Simulation summary

According to harmonic transition-state theory on RPBE//rev-vdW-DF2, the elementary step AlH(CH3)* → AlH* + CH3* on θ-CuAl2(001) with Al termination has a decadic logarithm of the forward rate coefficient in s⁻¹ at 200 °C of 5.3, a decadic logarithm of the forward rate coefficient in s⁻¹ at 300 °C of 6.5, a decadic logarithm of the forward rate coefficient in s⁻¹ at 400 °C of 7.3 and a log10 of the site-normalized backward rate constant in s⁻¹ at unit coverages, 300 °C of 8.2.
According to harmonic transition-state theory on r²SCAN+rVV10//rev-vdW-DF2, the reaction Ti(CH3CH(CH3)O)3(NH)* → Ti(CH3CH(CH3)O)2(NH)* + CH3CH(CH3)O* on N/Ti-terminated TiN(100) (remark: the same calculation in rev-vdW-DF2 missed its lab check on barriers) has a decadic logarithm of the forward rate coefficient in s⁻¹ at 200 °C of -2.3, a decadic logarithm of the forward rate coefficient in s⁻¹ at 300 °C of 0.4, a decadic logarithm of the forward rate coefficient in s⁻¹ at 400 °C of 2.2 and a log10 of the site-normalized backward rate constant in s⁻¹ at unit coverages, 300 °C of 7.7.
According to harmonic transition-state theory on RPBE//rev-vdW-DF2, the reaction Mo(N(CH3)2)2* + O* → Mo(CH3NCH2)(N(CH3)2)* + OH* on Mo(110) has a log10 of the forward rate constant in site⁻¹ s⁻¹ at 200 °C and unit coverages of -4.4, a log10 of the forward rate constant in site⁻¹ s⁻¹ at 300 °C and unit coverages of -1.4, a log10 of the forward rate constant in site⁻¹ s⁻¹ at 400 °C and unit coverages of 0.7 and a log10 of the site-normalized backward rate constant in s⁻¹ at unit coverages, 300 °C of 3.4.
At the harmonic transition-state theory on r²SCAN+rVV10//rev-vdW-DF2 level, the reaction RuO(EtCp)* → RuO* + (EtCp)* on Ru(10-15) (remark: the same calculation in rev-vdW-DF2 missed its lab check on barriers; the barrier may be too low, as DFT didn't follow the whole path) shows a decadic logarithm of the forward rate coefficient in s⁻¹ at 200 °C of 8.2, a decadic logarithm of the forward rate coefficient in s⁻¹ at 300 °C of 9.0, a decadic logarithm of the forward rate coefficient in s⁻¹ at 400 °C of 9.7 and a log10 of the site-normalized backward rate constant in s⁻¹ at unit coverages, 300 °C of 6.3.
According to harmonic transition-state theory on r²SCAN+rVV10//rev-vdW-DF2, the decomposition of surface-bound NH2N to surface-bound NHN and hydrogen adatom on Ir(211) (remark: the same calculation in rev-vdW-DF2 missed its lab check on barriers) has a decadic logarithm of the forward rate coefficient in s⁻¹ at 200 °C of 5.3, a decadic logarithm of the forward rate coefficient in s⁻¹ at 300 °C of 6.6, a decadic logarithm of the forward rate coefficient in s⁻¹ at 400 °C of 7.4 and a log10 of the site-normalized backward rate constant in s⁻¹ at unit coverages, 300 °C of 2.0.
According to harmonic transition-state theory on rev-vdW-DF2, the reaction Rh(cod)(Cp)* + O* → Rh(cyclo[CCHCHCHCH])(cod)* + OH* on Rh(111) (cod: 1,5-cyclooctadiene) (remark: this method missed its lab check on barriers) has a log10 of the forward rate constant in site⁻¹ s⁻¹ at 200 °C and unit coverages of 2.0, a log10 of the forward rate constant in site⁻¹ s⁻¹ at 300 °C and unit coverages of 4.0, a log10 of the forward rate constant in site⁻¹ s⁻¹ at 400 °C and unit coverages of 5.4 and a log10 of the site-normalized backward rate constant in s⁻¹ at unit coverages, 300 °C of -10.6.
At the harmonic transition-state theory on r²SCAN+rVV10//rev-vdW-DF2 level, the reaction TaI* + H* → Ta* + HI* on N-terminated ε-TaN(10-11) (remark: the same calculation in rev-vdW-DF2 missed its lab check on barriers; no saddle, and the path may rise further) shows a log10 of the forward rate constant in site⁻¹ s⁻¹ at 200 °C and unit coverages of -25.2, a log10 of the forward rate constant in site⁻¹ s⁻¹ at 300 °C and unit coverages of -18.3, a log10 of the forward rate constant in site⁻¹ s⁻¹ at 400 °C and unit coverages of -13.4 and a log10 of the site-normalized backward rate constant in s⁻¹ at unit coverages, 300 °C of 7.4.
At the harmonic transition-state theory on r²SCAN+rVV10//rev-vdW-DF2 level, the decomposition of surface-bound CH3C(O)CHO to surface-bound CH3C(CH)O and oxygen adatom on Cu(111) (remark: the same calculation in rev-vdW-DF2 missed its lab check on barriers) shows a decadic logarithm of the forward rate coefficient in s⁻¹ at 200 °C of -2.7, a decadic logarithm of the forward rate coefficient in s⁻¹ at 300 °C of 0.1, a decadic logarithm of the forward rate coefficient in s⁻¹ at 400 °C of 2.0, a log10 of the site-normalized backward rate constant in s⁻¹ at unit coverages, 300 °C of 0.9 and a log10 of the fraction of gas-phase collisions with the surface that lead to reaction at 300 °C of -4.3.